Calculated properties

amorphous HfO2 with 6.7 F per nm², etch step *HfF5 + HCl(g) → *HfF5-Cl + H (on 1 O) (HCl splitting its H-Cl bond), at a site where one Hf atom starts bonded to F at 1.89, F at 2.06, F at 2.09, F at 2.15, F at 2.16, O at 1.96 Å, 1.19 nm² cell
functional: r2SCAN+rVV10
remark: one patch of a glass that a learned potential made; one site of one small amorphous model; the surface is metastable, as it has a lower form
qTS(Hf) of the reacting atom (Bader): 2.83 e
qTS(O) of the reacting atom (Bader): -1.35 e
qTS(Cl) of the reacting atom (Bader): -0.51 e
qTS(H) of the reacting atom (Bader): 0.47 e